Simulation summary

* anatase polymorph of TiO2 with 1 Zn and 2 Sb incorporated substitutionally at Ti sites for every 16 formula units, space group C2, lowest-energy configuration sampled, fully relaxed at zero pressure, a ≤ b in the parent anatase frame, single domain, strain held fixed, 0 K: PBEsol (remark: the same calculation in r2SCAN+rVV10 missed its lab check) mean zero-frequency dielectric permittivity ε(0) 41.7, static dielectric constant along a 50.5, static dielectric constant along b 50.5, static permittivity parallel to the c axis 24.2
* beta-Si3N4 (space group P63/m, No. 176), hydrogen interstitial defect next to a silicon monovacancy, total magnetization (μB): 1 for q = 0, 0 for q = -1: HSE06 (remark: such energies were too low in their lab check) vertical luminescence energy for conduction-band electron capture, initial defect charge 0 3.76 eV, vertical absorption energy for exciting a valence band electron to the defect at charge 0 2.01 eV
* Si (space group Fd-3m, No. 227), Be dopant on the Si lattice site at the Shockley partial with 90° between its line and Burgers vector, Burgers vector 1/6⟨112⟩, line along ⟨110⟩, glide plane (111), core structure: glide set, with the double-period reconstruction, one defect per 15.4 Å of line: HSE06 on r2SCAN geometries (remark: the same calculation in r2SCAN missed its lab check) defect–dislocation binding energy at midgap EF, q = -1 at the core and q = -2 in the bulk, positive for attraction 0.48 eV, Eb to the dislocation (q = 0, Eb > 0 attractive) 0.93 eV, Eb to the dislocation (q = -1, Eb > 0 attractive) 0.65 eV, Eb to the dislocation (q = -2, Eb > 0 attractive) 0.30 eV
* amorphous Ga-Zn-O with Ga:Zn = 2:1, H atom (neighbours Zn at 1.73 Å (which has 3 O), Ga at 1.76 Å (4 O); nearest O at 2.48 and 2.51 Å) at an O vacancy with one H 2.8 Å away (charge -1; as H on metal; the missing O was bonded to 2 Ga and 1 Zn; the metals nearest to the vacant site are Ga at 1.5 Å, Ga at 1.5 Å, Zn at 2.6 Å, Ga at 3.5 Å and Zn at 3.5 Å): LAK on r2SCAN geometries (remark: such values missed their lab check, which had only other elements; a learned potential made the glass; metals trap two of the electrons) nuclear quadrupole coupling constant C_Q of ²H -0.036 MHz, ηQ 0.81
* bixbyite Y2O3, hafnium on the yttrium site next to calcium on the yttrium site, charge +1, spin 1/2, on the Y site with 6 O at a mean 2.28 Å and the Y site with 6 O at a mean 2.28 Å, about C1 symmetry, nucleus: Ca with 6 O at 2.34 to 2.51 Å, part of the defect, 2.51 Å from the atom with the most spin: DD-PBE0 on HSE06 geometries (remark: the isotropic part lacks core polarization) isotropic ⁴³Ca hyperfine coupling a 0.60 MHz, anisotropic ⁴³Ca hyperfine constant b (A∥ = a + 2b) -0.56 MHz
* BP (F-43m) with Se replacing 1.56% of the P atoms (6.7×10²⁰ cm⁻³), periodic dopants in the neutral charge state, lattice vectors of the r2SCAN-relaxed undoped host, spin-orbit effects omitted: r²SCAN (remark: the same calculation in HSE06 missed its lab check) calculated energy gap change due to doping, between the band edges of host character -0.019 eV
* regular Al-O bond in the near-interface region of Al2O3 on the (001) surface of Si, 1.8 Å into the amorphous Al2O3 from interface 1, the upper (001) face of Si against Al2O3, total charge 0, reaction: Al-O + H2 → Al-H + H-O: RPBE (remark: one path at one site in one model; not checked against measurements) energy barrier from the initial state to the transition state 1.47 eV, backward barrier 0.50 eV, reaction energy, ΔE 0.97 eV
* zinc-blende SiC, manganese interstitial defect, q = +2, S = 5/2, without phonon–carrier scattering, n_def = 1×10²⁰ cm⁻³: r2SCAN + T-matrix and Boltzmann transport (remark: this method missed its lab check on dopants that give free carriers; the defect's scattering is probably a little low; leaves out scattering by the defect's spin or reorientation; may not be converged in the phonon mesh) LTC at 300 K with the defect modelled as massless and altering only the interatomic force constants 315 W/m·K
* Ir (space group Fm-3m, No. 225), pair formed by an off-center F_Ir substitutional defect and an interstitial C atom, pair at 3.89 Å in a cell of 108 lattice sites, no bridging host atoms, 6 Ir in the first shell of C, 3 in that of F: r²SCAN off-center displacement of F 0.62 Å
* hexagonal La2O3, antimony on the lanthanum site, charge -1, spin 1/2, about Cs symmetry, nucleus: O with 3 La at 2.28 to 2.33 Å, 3.02 Å from the atom with the most spin: PBEsol on HSE06 geometries (remark: this charge is never the stable one; the sign means little, as η is near 1) ¹⁷O quadrupolar coupling constant CQ 1.05 MHz
* additional H atom in a-Ru70Ta30, single model, transition state limiting the easiest long-range path, neighbours Ru (1.74 Å), Ta (2.07 Å), Ta (2.15 Å), Ta (2.49 Å), ZPE not included: r²SCAN (remark: this method missed its lab check on diffusion barriers; for H in metallic glasses such barriers are mostly above the measured ones; a learned potential made the glass) activation energy of permeability (per atom, from H2 gas) 0.35 eV, Ea,diff 0.55 eV
* B2 Ti1 (space group P6/mmm, No. 191), nitrogen interstitial defect, NH3/H2 atmosphere at 1 bar per gas, in the absence of compound formation: RPBE on rescaled r2SCAN geometries (remark: not checked against measurements) log₁₀ solubility of N (N/host atomic ratio) at 100 °C -71.8, log₁₀ solubility of N (N/host atomic ratio) at 400 °C -39.1, log₁₀ solubility of N (N/host atomic ratio) at 800 °C -23.7
* Ag (space group Fm-3m, No. 225), boron interstitial at a coherent twin boundary (CTB) lying on (111), with respect to its lowest-energy site in the bulk: RPBE on rescaled r2SCAN geometries (VASP) (remark: not checked against measurements) E_seg (1.2 Å from the fault midplane, coordinated by 6 Ag) -0.043 eV
* In1 P1, iridium on the indium site, energetically preferred configuration in each charge state: r²SCAN (remark: the spin is unsure) one third of the trace of the isotropic elastic dipole tensor, Tr(P)/3, in the -1 charge state with the Fermi energy at the valence-band edge (positive if the defect expands the lattice) -6.5 eV
* TiN(111) terminated by a full NH layer at the next N lattice sites, reaction N-H* + AlMe3 → N-AlMe2* + CH4 (first ligand exchange), 0.93 nm² simulation cell: r2SCAN+rVV10 d(H–C) at the TS (bond formed) 1.51 Å, d(Al–N) at the TS (bond formed) 1.95 Å, TS bond length of the N–H bond that is cleaved 1.30 Å, TS bond length of the Al–C bond that is cleaved 2.17 Å, lower limit of the transition-state imaginary frequency 1330 cm^-1
* amorphous Ta2O5 with a surface OH density of 4.7 nm⁻², surface O atom (bonded to 2 H and Ta; donating an H bond to O; 2.0 Å below the adsorbate-free surface's top heavy atom) beside reacted SiH2Cl2 (split into ClH2Si (on O) and Cl (on Ta)), adsorbed at an areal density of 0.79/nm²: r2SCAN on r2SCAN+rVV10 geometries (remark: one small patch, and a learned potential made the glass; the surface is metastable, as it has a lower form; other products may be lower) ground-state partial charge on O from Bader analysis -1.29 e, net Bader charge of the core-ionized oxygen atom, core-hole charge included -0.83 e
* a-InGaZnO4 cooled at a rate of 3 × 10¹² K/s, 18 O atoms (those within 4 Å of the defect) at an O vacancy with one H 2.2 Å away (charge -1; as H on metal; the missing O was bonded to 2 Ga and 1 Zn; the metals nearest to the vacant site are Ga at 1.6 Å, Ga at 1.6 Å, Zn at 2.1 Å, Ga at 3.2 Å and Zn at 3.4 Å): r²SCAN (remark: not checked against measurements; a learned potential made the glass; metals trap two of the electrons, and in HSE06 such forms are almost never as stable as charge +1; without the cell's charged background, about 0.2 eV higher per unit of positive charge) initial-state ⟨EB(defect) − EB(no defect)⟩ for the O 1s level of the same atoms -0.13 eV
* [Sb(C2H3O2)2(OH)(H2O)] species in an aqueous medium, seesaw, singlet, ligand bound by 2 carboxyl O; ligand, in any protonation state: acetate: ωB97M-V/SMD//B3LYP-D4 with no outer waters net atomic charge of antimony from intrinsic atomic orbitals 1.65 e, mean intrinsic atomic orbital charge per acetate ligand -0.59 e, OH ligand charge (IAO) -0.52 e, net IAO charge on the coordinated water molecule 0.06 e, highest IAO charge on any H atom 0.421 e
* reaction Cu(acac)2(g) + 3/2 O2(g) → Cu(s) + 2 CH3C(O)CHO(g) + 2 CH2CO(g) + H2O(g), acac: acetylacetonate: RPBE//rev-vdW-DF2 (remark: this method missed its lab check, putting depositions too far uphill) ΔE_rxn (electronic) -1.91 eV, Gibbs free energy change at 200 °C for gaseous reactants and products each at 1 bar -4.44 eV, Gibbs free energy change at 300 °C for gaseous reactants and products each at 1 bar -4.90 eV, Gibbs free energy change at 400 °C for gaseous reactants and products each at 1 bar -5.36 eV
* pristine α-Al2O3(1-102), ordered monolayer of the carboxylic acid C13H26O2 (R-COOH → RCOO* + H*, R = dodecyl, H* on a surface anion), molecular coverage 2.74 nm⁻², 2 per periodic cell: BEEF-vdW on rev-vdW-DF2 geometries (remark: not checked against measurements) energy of reaction per attached molecule starting from the unfunctionalised substrate and the gas (negative if downhill) -3.36 eV
* reaction Zr(N(CH3)2)(Cp)* → Zr(Cp)* + N(CH3)2* on Al-terminated D023-ZrAl3(110): rev-vdW-DF2 (remark: the barrier may be too low, as DFT didn't follow the whole path) Zr-N separation at the saddle point for the dissociating bond 3.70 Å, absolute value of the transition-state imaginary frequency, frozen slab 18 cm^-1, net Bader charge of the adsorbate at the transition state -0.07 e, zero-point energy contribution to the forward activation barrier -0.04 eV
* wurtzite-type Al0.67Sc0.33N(0001) capacitor with Ti-terminated TiN(111) electrodes at zero bias, 8 cation planes thick, ordered alloy with zigzag chains of the rarer cation, rock-salt TiN strained to fit the film, single domain, with Si in place of all the outermost cations at its top interface, polarized toward the top interface, planes counted from the interface that the polarization points away from: r2SCAN+rVV10 (remark: not checked against measurements; the electrode is strained by up to 5.6%) DOS at the Fermi level in cation layer 1 0.057 per eV per cation, DOS at the Fermi level in cation layer 2 0.0065 per eV per cation, DOS at the Fermi level in cation layer 3 0.00071 per eV per cation, DOS at the Fermi level in cation layer 4 8.7e-05 per eV per cation, DOS at the Fermi level in cation layer 5 9.4e-05 per eV per cation, DOS at the Fermi level in cation layer 6 0.00080 per eV per cation
* clean Ru(0001) surface, band of the umbrella of CH3 bonded to N (one mode per cell) at the reacting site after the step NMe2* → MeN=CH2* + H* (earlier: NMe2 is adsorbed alone), slab model with a cell area of 1.0 nm²: PBEsol (remark: such values missed their lab check in r2SCAN+rVV10; the product may have lower forms) harmonic wavenumber 1353 cm^-1
* PtCoO2 (space group R-3m), delafossite structure, in shear on (0001) along [0-110], other stresses relaxed: RPBE true shear stress at a shear strain of 1.4% 1.08 GPa, true shear stress at a shear strain of 3.5% 2.70 GPa, true shear stress at a shear strain of 7% 5.47 GPa, true shear stress at a shear strain of 10.5% 8.26 GPa, true shear stress at a shear strain of 14% 11.2 GPa, true shear stress at a shear strain of 17.5% 14.3 GPa